Within rVV10, C5H8Te3 (C2/c) (at 4 GPa) is found to have an average volume per atom of 12 A^3/atom. Within PBEsol, V₂Ag₅ (I4/mmm, #139) is found to have an average volume per atom of 16 A^3/atom. Within HSE06+D3, CO₂ (P4₂/mnm, #136) (at 3 GPa) (remark: doubtful: two programs disagree under rVV10) is found to have an electron band mass of 0.75 m₀. Al₂PAs (Pmn2₁, #31) (-2.4% uniaxial strain along [010]) was studied in DD-r2SCANH, where its calculated minimum vertical band gap equals 2.377 eV.